Computed values

formula	theory	remark	dissociation energy at 0 K [eV]
gas-phase dissociation SeMe(tBu)⁺ → SeMe⁺ + tBu	ωB97M-V//ωB97X-D3(BJ)	not checked against measurements	3.35
gas-phase dissociation Hf(CF3)(NMe2)3⁺ (rearranged) → Hf(CF3)(NMe2)2⁺ (rearranged) + NMe2	ωB97M-V//ωB97X-D3(BJ)	not checked against measurements	2.42